monoclinic HfO2, vacancy–Sn defect pair (VO–SnHf), O site with Hf coordination number 3 and average bond distance 2.08 Å, supercell moment 0 μB for charge +2, 1 μB for charge +1, metastable atomic arrangement for charge +1; HISS (remark: one charge is never the lowest (negative U); the host also self-traps holes; such values missed their lab check); vertical emission energy if radiative (hole capture at charge +1) 2.32 eV; vertical photoionization energy (hole release from charge +2) 5.73 eV